{"compound": "Li2TaNbO6", "space_group": "R3", "system": "-2% biaxial strain in the (0001) plane", "method": "GGA-PBEsol", "hole eff. mass (directional harmonic avg.) [m_0]": 1.880, "energy relative to the unstrained structure [meV atom⁻¹]": 6.797, "half-trace of the in-plane stress tensor (compression negative) [GPa]": -4.910}
{"compound": "cubic perovskite PbSnO3", "space_group": "Pm-3m", "method": "GGA-PBE", "remark": "doubtful", "hole eff. mass (directional harmonic avg.) [m_0]": 1.530}
{"compound": "GeSc2Se2Te2", "space_group": "I-4m2, No. 119", "system": "+2% (001) biaxial strain, out-of-plane dimension fixed", "method": "GGA-PBEsol", "hole eff. mass (directional harmonic avg.) [m_0]": 0.291, "energy relative to the unstrained structure [meV atom⁻¹]": 8.659, "half-trace of the in-plane stress tensor (compression negative) [GPa]": 2.829}
{"compound": "ordered Cd0.5Zn0.5Cl2", "space_group": "C2/m, No. 12", "method": "GGA-PBE", "remark": "doubtful", "hole eff. mass (directional harmonic avg.) [m_0]": 1.408}
{"compound": "ordered AlP0.75As0.25", "space_group": "P-4m2, No. 115", "method": "LDA+SOC", "hole eff. mass (directional harmonic avg.) [m_0]": 0.324}
{"compound": "TiF2Cl2", "space_group": "Cmmm, No. 65", "system": "+1% (010) biaxial strain, out-of-plane dimension fixed", "method": "rev-vdW-DF2", "remark": "doubtful", "hole eff. mass (directional harmonic avg.) [m_0]": 1.536}
{"compound": "ordered MgS0.875Se0.125", "space_group": "P3m1, No. 156", "system": "+0.5% strain applied along the [0001] axis", "method": "r²SCAN", "hole eff. mass (directional harmonic avg.) [m_0]": 0.752}
{"compound": "cubic diamond (carbon)", "system": "under 6 GPa pressure", "method": "LDA", "hole eff. mass (directional harmonic avg.) [m_0]": 0.346, "experiment": "C (diamond, Fd-3m): hole mass 1.1 m_e (single crystal, effective mass from Hall data, natural p-type, Hall measurements)"}
{"compound": "BaSrHf2O6", "space_group": "P4/mmm", "method": "mBJ", "remark": "doubtful", "hole eff. mass (directional harmonic avg.) [m_0]": 1.496}
{"compound": "ordered Mg0.5Cd0.5Te0.75Se0.25", "space_group": "C2, No. 5", "method": "PW91", "hole eff. mass (directional harmonic avg.) [m_0]": 0.304}
{"compound": "PbZn2S2Se", "space_group": "P3m1, No. 156", "method": "GGA-PBE", "hole eff. mass (directional harmonic avg.) [m_0]": 0.686}
{"compound": "HfGeSi2O8", "space_group": "P3m1, No. 156", "system": "under 3 GPa pressure", "method": "BLYP", "hole eff. mass (directional harmonic avg.) [m_0]": 1.681}
{"compound": "ordered BaZr0.5Ti0.5O3", "space_group": "P4/mmm, No. 123", "system": "+1% strain applied along the [001] axis", "method": "GGA-PBEsol", "remark": "doubtful", "hole eff. mass (directional harmonic avg.) [m_0]": 1.171}
{"compound": "Sc2GeHfO7", "space_group": "Cm, No. 8", "method": "revTPSS", "remark": "doubtful", "hole eff. mass (directional harmonic avg.) [m_0]": 3.798}
{"compound": "LuGa2AlS6", "space_group": "R3, No. 146", "method": "r²SCAN", "hole eff. mass (directional harmonic avg.) [m_0]": 1.117}
{"compound": "TiSi4C5", "space_group": "R3m, No. 160", "method": "GFN1-xTB (tight binding)", "hole eff. mass (directional harmonic avg.) [m_0]": 1.289, "isotropic shear modulus μ (Hill approximation) [GPa]": 97.89, "Young's modulus E in the Hill approximation [GPa]": 251.1, "elastic stiffness c11 [GPa]": 367.4, "elastic stiffness c12 [GPa]": 130.2}
{"compound": "CsLiO", "space_group": "Cmcm, No. 63", "method": "GGA-PBEsol", "hole eff. mass (directional harmonic avg.) [m_0]": 3.089, "isotropic shear modulus μ (Hill approximation) [GPa]": 4.68, "Young's modulus E in the Hill approximation [GPa]": 13.10, "Hill-averaged Poisson ratio": 0.400, "longitudinal sound speed in the polycrystalline material [km s⁻¹]": 2.870}
{"compound": "InNbO4", "space_group": "Cmmm", "system": "+1% biaxial strain in the (001) plane", "method": "GGA-PBEsol", "hole eff. mass (directional harmonic avg.) [m_0]": 1.957, "energy relative to the unstrained structure [meV atom⁻¹]": 2.086, "half-trace of the in-plane stress tensor (compression negative) [GPa]": 3.043}
{"compound": "MgCaO2", "space_group": "R-3m", "method": "GLLB-SC", "hole eff. mass (directional harmonic avg.) [m_0]": 1.308}
{"compound": "KNaTiF6", "space_group": "F-43m", "method": "GGA-PBE", "remark": "doubtful", "hole eff. mass (directional harmonic avg.) [m_0]": 5.051}
{"compound": "GeTi3O8", "space_group": "Pmmm, No. 47", "method": "GGA-PBE", "hole eff. mass (directional harmonic avg.) [m_0]": 2.183}
{"compound": "ordered Mg0.75Cd0.25O", "space_group": "Pm-3m, No. 221", "system": "+2% (001) biaxial strain, out-of-plane dimension fixed", "method": "BLYP", "remark": "doubtful", "hole eff. mass (directional harmonic avg.) [m_0]": 0.685}
{"compound": "ordered Si0.25Ge0.75O2", "space_group": "C2, No. 5", "method": "GGA-PBEsol", "hole eff. mass (directional harmonic avg.) [m_0]": 2.815}
{"compound": "AlB3N4", "space_group": "P-4m2, No. 115", "system": "+3% (110) biaxial strain, out-of-plane dimension fixed", "method": "GFN1-xTB (tight binding)", "hole eff. mass (directional harmonic avg.) [m_0]": 1.426, "energy relative to the unstrained structure [meV atom⁻¹]": 24.90, "half-trace of the in-plane stress tensor (compression negative) [GPa]": 17.34}
{"compound": "LiBiBr4", "system": "2D form, both in-plane lattice constants changed by +0.5%", "method": "GLLB-SC", "remark": "doubtful", "hole eff. mass (directional harmonic avg.) [m_0]": 1.084}
{"compound": "tripotassium phosphide", "space_group": "P6_3/mmc, No. 194", "system": "applied [1-100]–[0001] shear of +3.6%", "method": "GGA-PBE", "remark": "doubtful: the gap is so narrow that the bands may be inverted", "hole eff. mass (directional harmonic avg.) [m_0]": 1.631}
{"compound": "TaNb2VO10", "space_group": "Pm, No. 6", "system": "under 1.5 GPa pressure", "method": "r²SCAN", "hole eff. mass (directional harmonic avg.) [m_0]": 2.204}
{"compound": "ordered Ga1.5Al0.5O3", "space_group": "Cm, No. 8", "system": "-1.5% strain applied along the [001] axis", "method": "GGA-PBEsol", "remark": "doubtful", "hole eff. mass (directional harmonic avg.) [m_0]": 0.897}
{"compound": "Li2TaPO6", "space_group": "R-3", "method": "GGA-PBE", "hole eff. mass (directional harmonic avg.) [m_0]": 2.610, "isotropic shear modulus μ (Hill approximation) [GPa]": 125.0, "Young's modulus E in the Hill approximation [GPa]": 306.0, "elastic stiffness c11 [GPa]": 343.0, "elastic stiffness c12 [GPa]": 57.35}
{"compound": "B2NP", "space_group": "P-6m2, No. 187", "system": "under 1 GPa pressure", "method": "LDA", "hole eff. mass (directional harmonic avg.) [m_0]": 0.102}
{"compound": "LaBrCl2", "space_group": "Pm, No. 6", "method": "PBE+D3", "remark": "doubtful", "hole eff. mass (directional harmonic avg.) [m_0]": 1.192}
{"compound": "BaBe3O4", "space_group": "P-62c, No. 190", "method": "r²SCAN", "hole eff. mass (directional harmonic avg.) [m_0]": 1.633, "isotropic shear modulus μ (Hill approximation) [GPa]": 82.14, "Young's modulus E in the Hill approximation [GPa]": 207.0, "elastic stiffness c11 [GPa]": 286.7, "elastic stiffness c12 [GPa]": 100.7}